First-principles data

formula; space group; case; method; density of states within about 0.4 eV of the Fermi level [states/eV per atom]; spin polarisation near the Fermi level [%]; net spin moment of the cell [μB]; largest spin moment on one atom [μB]
Sr2RuNbO6; I4/m; neutral O vacancy (6-fold site), 30-atom cell; DFT (PBE); 0.317; -64.89; 2.995; 1.188